Computed values

Compound	Space group	Theory	Remark	Energy of mixing from Ba2ZrS2Te2 and Sr2ZrS2Te2 in the I4/mmm structure [meV/atom]
Ba3SrZr2S4Te4	Amm2	SCAN0	doubtful: it includes the strain energy of another functional's geometry	2.711